First-principles data

hexagonal La2O3 (P-3m1), Sc on La's site, charge -1, spin 1/2, about Cs symmetry, nucleus: La with 7 O at 2.33 to 2.77 Å, 6.73 Å from the atom with the most spin, mean of 2 alike
functional: r2SCAN on HSE06 geometries
remark: hardly checked against measurements for such a metal; the cell is far too small for this state; the orbital term is left out, and may be large; the isotropic part lacks core polarization
isotropic hyperfine constant a_iso of ¹³⁹La: 12.7 MHz
lanthanum-139 axial hyperfine parameter b (with A∥ = a + 2b): -0.29 MHz